First-principles data

With r2SCAN, we obtain for a Zn_{Ga} center in GaMnCu₂Se₄ [I4̄2m, tetragonal] (site fraction 1/4) (remark: doubtful: it includes the strain energy of another functional's geometry) a substitution energy of 0.53 eV.
With HSE06, we obtain for a Pd_{Pt} center (site 2 of 2) in Pt₃Nb [Pmmn, orthorhombic] (site fraction 1/24) a substitution energy of 0.27 eV.